Calculated properties

Compound; Space group; Functional; Softest optical mode frequency at q = 0 (negative if unstable) [1/cm]; Mean κ_lat (T = 300 K) [W/mK]; 300 K lattice thermal conductivity (LTC) transverse to the c axis [W/mK]; Isotopically pure lattice thermal conductivity κ_pure at 300 K, averaged over x, y and z [W/mK]
Si₃GeSn₂; I4̄m2; PET-OMat-S (machine-learned potential); 66.40; 43.11; 48.00; 53.02